According to SCAN+rVV10, an AgIn3(11-20) slab (P-6m2, #187) (9.7 Å thick film) (remark: doubtful) has a density of states within about 0.2 eV of the Fermi level of 0.297 states/eV per atom. At the HISS level, a Ti5Ru3(110) slab (P4/mmm, #123) (4.3 Å thick film) shows a density of states within about 0.2 eV of the Fermi level of 0.735 states/eV per atom. According to PBEsol, the (101) surface of Ni5Cu (P4/mmm) (4.8 Å film) has a density of states within about 0.2 eV of the Fermi level of 1.762 states/eV per atom, a spin polarisation near the Fermi level of -77.46 % and a largest spin moment on one atom of 0.774 μB. At the HSE06 level, a Pt7SnSb2(100) slab (I4/mmm, #139) (5.9 Å thick film) shows a density of states within about 0.2 eV of the Fermi level of 0.503 states/eV per atom. At the r2SCAN level, MoFe2Pt3 (P4/mmm, #123) shows a density of states within about 0.2 eV of the Fermi level of 0.543 states/eV per atom, a spin polarisation near the Fermi level of -28.59 % and a largest spin moment on one atom of 3.289 μB. At the r2SCAN level, a Ca2Rh(101) slab (I4/mcm, #140) (4.6 Å thick film) shows a density of states within about 0.2 eV of the Fermi level of 0.597 states/eV per atom. According to r2SCAN, an Ir7Rh2(11-20) slab (P-31m, #162) (4.7 Å thick film) has a density of states within about 0.2 eV of the Fermi level of 1.433 states/eV per atom. According to r²SCAN+SOC, LaSn (Cmcm) has a density of states within about 0.2 eV of the Fermi level of 0.746 states/eV per atom and a mean Fermi velocity of 3.333 10⁵ m/s. According to r2SCAN, a (10-10)-oriented film of nickel monogermanide (NiGe) (approximately 10 Å thick, with Pd on the outermost Ni sites) has a density of states within about 0.2 eV of the Fermi level of 0.526 states/eV per atom. According to r2SCAN, a (11-20)-oriented film of FePt2Au (approximately 8 Å thick, with Cu on the outermost Au sites) has a density of states within about 0.2 eV of the Fermi level of 0.610 states/eV per atom, a spin polarisation near the Fermi level of -54.45 % and a largest spin moment on one atom of 3.380 μB. According to r²SCAN+SOC, LaCr2P2 (I4/mmm, #139) has a density of states within about 0.2 eV of the Fermi level of 0.881 states/eV per atom, a largest spin moment on one atom of 1.808 μB and a largest orbital moment on one atom, in size of 0.009 μB. At the r2SCAN level, the (100) surface of HfRhNiZn (I-4m2) (8.1 Å film) shows a density of states within about 0.2 eV of the Fermi level of 0.558 states/eV per atom. According to LDA, a TiWSi4(100) slab (C2/m, #12) (13.6 Å thick film) has a density of states within about 0.2 eV of the Fermi level of 0.539 states/eV per atom. According to HSE06, a Ti2TaNbN4(100) slab (I4/mmm, #139) (8.6 Å thick film) has a density of states within about 0.2 eV of the Fermi level of 0.366 states/eV per atom. According to HSEsol, Pt4Cu5Al (P-1, #2) has a density of states within about 0.2 eV of the Fermi level of 0.235 states/eV per atom. At the PBEsol level, an atomically thin sheet of 1T-chromium ditelluride (thickness 1 layer) shows a density of states within about 0.2 eV of the Fermi level of 0.670 states/eV per atom, a spin polarisation near the Fermi level of 70.56 % and a largest spin moment on one atom of 2.639 μB. At the vdW-DF-cx level, an atomically thin sheet of TaSn2S4Se2 (Cm, #8) (2 layers thick) (remark: doubtful: the cells may differ in a second way, such as a distortion that only some of them made, so their differences needn't come from the stated change) shows a density of states within about 0.2 eV of the Fermi level of 0.213 states/eV per atom. According to PBEsol, a Ba2Mg3Pt2(110) slab (C2/m, #12) (12.0 Å thick film) has a density of states within about 0.2 eV of the Fermi level of 0.477 states/eV per atom. At the HSE06 level, an YAgAl(10-10) slab (P-62m, #189) (6.2 Å thick film) (remark: doubtful) shows a density of states within about 0.2 eV of the Fermi level of 0.605 states/eV per atom. At the LDA level, a (110)-oriented film of PdNi2Zn3 (film thickness ~8 Å) (remark: doubtful) shows a density of states within about 0.2 eV of the Fermi level of 0.584 states/eV per atom. According to LDA, Zr3Pt2PdZn3 (P-62m, #189) has a density of states within about 0.2 eV of the Fermi level of 0.661 states/eV per atom. At the mTASK level, a Sr5Au4Ge(101) slab (P4/mmm, #123) (11.0 Å thick film) (remark: doubtful) shows a density of states within about 0.2 eV of the Fermi level of 0.518 states/eV per atom. According to r²SCAN+D3(BJ), a Hf5In(10-10) slab (P-62m, #189) (4.7 Å thick film) has a density of states within about 0.2 eV of the Fermi level of 1.809 states/eV per atom. At the r2SCAN level, the (001) surface of Mg4In3Ga2 (C2/m) (8.9 Å film) (remark: doubtful) shows a density of states within about 0.2 eV of the Fermi level of 0.494 states/eV per atom. At the HSE06 level, CeNiZn (P-62m, #189) shows a density of states within about 0.2 eV of the Fermi level of 0.841 states/eV per atom. At the AM05 level, CoPdNi4 (P3m1, #156) shows a density of states within about 0.2 eV of the Fermi level of 1.433 states/eV per atom, a spin polarisation near the Fermi level of -74.88 % and a largest spin moment on one atom of 1.689 μB. At the HISS level, the (001) surface of V4Rh (C2/m) (13.1 Å film) shows a density of states within about 0.2 eV of the Fermi level of 0.566 states/eV per atom. According to r²SCAN+SOC, the (110) surface of Nb8Au (I4/mmm) (20.5 Å film) has a density of states within about 0.2 eV of the Fermi level of 0.987 states/eV per atom. At the r2SCAN level, a Mg2AuAg(110) slab (Fm-3m, #225) (13.8 Å thick film) shows a density of states within about 0.2 eV of the Fermi level of 0.322 states/eV per atom. At the HSE06 level, Pt2Ni5 (C2/m, #12) shows a density of states within about 0.2 eV of the Fermi level of 0.309 states/eV per atom, a spin polarisation near the Fermi level of -27.53 % and a largest spin moment on one atom of 1.144 μB. At the HSE06 level, a Hf2Pd2Au(001) slab (Cmcm, #63) (9.7 Å thick film) shows a density of states within about 0.2 eV of the Fermi level of 0.457 states/eV per atom. According to HISS, Nb2Pt (I4/mcm, #140) has a density of states within about 0.2 eV of the Fermi level of 0.579 states/eV per atom.